Simulation summary

monoclinic intermetallic PdAuAg4 (#12), neutral gold antisite on the palladium site (Au_{Pd}), 36 atoms/cell
functional: r2SCAN
mean outward displacement of first-shell atoms from the defect site: 0.020 Å
largest displacement of a host atom: 0.024 Å